VRu2Zn (space group P4/mmm, no. 123), uniaxial strain ε = -0.5% along [110]
functional: HSE03
density of states N(E) averaged over approximately EF ± 0.2 eV: 0.523 states/eV per atom
mean Fermi velocity ⟨vF⟩: 4.349 10⁵ m/s
strain-induced change in total energy: 0.308 meV per atom
uniaxial stress σ (positive in tension): -1.565 GPa

Ti3W5 (space group C2, no. 5)
functional: DFT-r2SCAN
density of states N(E) averaged over approximately EF ± 0.2 eV: 0.922 states/eV per atom

MgTiCu2Ga2 (space group P-3m1, no. 164), in the MgScCu2Ga2 lattice
functional: DFT-r2SCAN
density of states N(E) averaged over approximately EF ± 0.2 eV: 0.328 states/eV per atom
ħω_p (directional average): 4.548 eV
free-carrier plasma energy in the ab plane: 4.474 eV
bare c-axis plasma frequency ωp,c: 4.692 eV
(ρλ)_avg over directions: 14.81 10⁻¹⁶ Ω m²
ρλ perpendicular to the c-axis: 14.80 10⁻¹⁶ Ω m²

IrGe2 (space group Pnnm)
functional: SG4
density of states N(E) averaged over approximately EF ± 0.2 eV: 0.407 states/eV per atom

V2Co3 (space group I4/mmm, no. 139), pressure: 8 GPa
functional: DFT-r2SCAN
density of states N(E) averaged over approximately EF ± 0.2 eV: 0.789 states/eV per atom
spin polarisation of the electronic states near the Fermi level: -11.36 %
highest spin magnetic moment among all atomic sites: 1.604 μ_B

Mg4Rh3Ni (space group R-3m, no. 166)
functional: optB88-vdW
density of states N(E) averaged over approximately EF ± 0.2 eV: 0.501 states/eV per atom

V2Sn (space group I4/mmm, no. 139)
functional: DFT-PBEsol
density of states N(E) averaged over approximately EF ± 0.2 eV: 0.674 states/eV per atom
mean Fermi velocity ⟨vF⟩: 3.270 10⁵ m/s
G_Hill: 81.61 GPa
Young's modulus (Voigt–Reuss–Hill average): 209.6 GPa
c11: 246.7 GPa
c12: 134.3 GPa

Ti3NbPd2 (space group P4/mmm, no. 123)
functional: HSEsol
density of states N(E) averaged over approximately EF ± 0.2 eV: 0.831 states/eV per atom

IrPdCuAl (space group F-43m)
functional: DFT-PBEsol
density of states N(E) averaged over approximately EF ± 0.2 eV: 0.377 states/eV per atom
mean Fermi velocity ⟨vF⟩: 5.411 10⁵ m/s
G_Hill: 79.35 GPa
Young's modulus (Voigt–Reuss–Hill average): 212.2 GPa
c11: 271.3 GPa
c12: 190.3 GPa

Hf2WS3Te3 (space group P3m1, no. 156)
functional: DFT-HSE06
density of states N(E) averaged over approximately EF ± 0.2 eV: 0.174 states/eV per atom

LaZnCu4 (space group F-43m, no. 216)
functional: r2SCAN+SOC
density of states N(E) averaged over approximately EF ± 0.2 eV: 0.473 states/eV per atom

TaMo2S2Se4 (space group P3m1, no. 156)
functional: vdW-DF3-opt1
density of states N(E) averaged over approximately EF ± 0.2 eV: 0.463 states/eV per atom

famatinite (Cu3SbS4), +2.4% equibiaxial strain in (100)
functional: DFT-r2SCAN
density of states N(E) averaged over approximately EF ± 0.2 eV: 0.166 states/eV per atom
strain-induced change in total energy: 5.586 meV per atom
mean biaxial stress (tension positive): 1.905 GPa

TaRuIrAl (space group Pmmm, no. 47)
functional: HSEsol
density of states N(E) averaged over approximately EF ± 0.2 eV: 0.342 states/eV per atom
mean Fermi velocity ⟨vF⟩: 6.091 10⁵ m/s

AuAg4In3 (space group P-6m2, no. 187)
functional: r2SCAN+SOC
remark: doubtful
density of states N(E) averaged over approximately EF ± 0.2 eV: 0.345 states/eV per atom

NiSi2 (space group P4/mmm)
functional: r2SCAN+SOC
density of states N(E) averaged over approximately EF ± 0.2 eV: 0.348 states/eV per atom

WTi3CN (space group Amm2, no. 38)
functional: DFT-PBEsol
density of states N(E) averaged over approximately EF ± 0.2 eV: 0.514 states/eV per atom

BaSr2SnN (space group P4/mmm, no. 123)
functional: DFT-HSE06
density of states N(E) averaged over approximately EF ± 0.2 eV: 0.871 states/eV per atom
G_Hill: 24.95 GPa
Young's modulus (Voigt–Reuss–Hill average): 61.67 GPa
c11: 72.58 GPa
c12: 33.94 GPa
c13: 22.84 GPa

Zr2CuH2 (space group I4/mmm, no. 139), in the Zr2PdH2 lattice
functional: DFT-r2SCAN
density of states N(E) averaged over approximately EF ± 0.2 eV: 0.650 states/eV per atom
ħω_p (directional average): 4.066 eV
free-carrier plasma energy in the ab plane: 4.156 eV
bare c-axis plasma frequency ωp,c: 3.879 eV
(ρλ)_avg over directions: 10.91 10⁻¹⁶ Ω m²
ρλ perpendicular to the c-axis: 10.10 10⁻¹⁶ Ω m²

Sb4AlNAs4 (space group I-4, no. 82), uniaxial strain ε = +1% along [110]
functional: rSCAN
density of states N(E) averaged over approximately EF ± 0.2 eV: 0.075 states/eV per atom

IrPtGe (space group P-62m, no. 189)
functional: DFT (LDA)
density of states N(E) averaged over approximately EF ± 0.2 eV: 0.817 states/eV per atom

PtCuAgSb (space group F-43m, no. 216)
functional: LAK
density of states N(E) averaged over approximately EF ± 0.2 eV: 0.298 states/eV per atom
mean Fermi velocity ⟨vF⟩: 7.744 10⁵ m/s

AgCuO2 (space group Pmmm, no. 47)
functional: DFT-r2SCAN
density of states N(E) averaged over approximately EF ± 0.2 eV: 0.494 states/eV per atom
mean Fermi velocity ⟨vF⟩: 3.077 10⁵ m/s
G_Hill: 12.30 GPa
Young's modulus (Voigt–Reuss–Hill average): 35.70 GPa
polycrystalline Poisson's ratio ν (Hill average): 0.452
longitudinal acoustic velocity (polycrystalline average): 4.585 km s⁻¹

Sr3GaO (space group Pm-3m, no. 221)
functional: OFR2
density of states N(E) averaged over approximately EF ± 0.2 eV: 0.964 states/eV per atom

Au2Pd3In (space group P-6m2, no. 187)
functional: DFT (LDA)
density of states N(E) averaged over approximately EF ± 0.2 eV: 1.183 states/eV per atom

MgSc2ZrO (space group P4/mmm, no. 123)
functional: DFT (LDA)
density of states N(E) averaged over approximately EF ± 0.2 eV: 0.561 states/eV per atom
G_Hill: 70.22 GPa
Young's modulus (Voigt–Reuss–Hill average): 174.2 GPa
c11: 188.9 GPa
c12: 68.07 GPa
c13: 67.13 GPa

V3Nb (space group P4/mmm), on the lattice of V3W
functional: WC
density of states N(E) averaged over approximately EF ± 0.2 eV: 1.676 states/eV per atom
mean Fermi velocity ⟨vF⟩: 3.618 10⁵ m/s

Hf2ZrCN2 (space group P3m1), +3% uniaxial strain along [11-20]
functional: r2SCAN+SOC
density of states N(E) averaged over approximately EF ± 0.2 eV: 0.260 states/eV per atom
strain-induced change in total energy: 13.85 meV per atom
uniaxial stress σ (positive in tension): 12.04 GPa

TiCuAl2 (space group P4mm, no. 99)
functional: AM05
density of states N(E) averaged over approximately EF ± 0.2 eV: 0.679 states/eV per atom
mean Fermi velocity ⟨vF⟩: 3.722 10⁵ m/s

nickel trifluoride (space group Pm-3m, no. 221), in the TiF3 lattice
functional: r2SCAN+SOC
remark: doubtful
density of states N(E) averaged over approximately EF ± 0.2 eV: 1.181 states/eV per atom
highest spin magnetic moment among all atomic sites: 1.394 μ_B

full-Heusler MnPd2Ge
functional: r2SCAN+rVV10
density of states N(E) averaged over approximately EF ± 0.2 eV: 0.409 states/eV per atom
mean Fermi velocity ⟨vF⟩: 7.227 10⁵ m/s
spin polarisation of the electronic states near the Fermi level: -4.87 %
highest spin magnetic moment among all atomic sites: 4.173 μ_B

AuCu2Zn (space group Pmmm, no. 47)
functional: MN15-L
remark: doubtful: the average over energy may be far from the value at the Fermi level itself, and can even change the other way
density of states N(E) averaged over approximately EF ± 0.2 eV: 0.277 states/eV per atom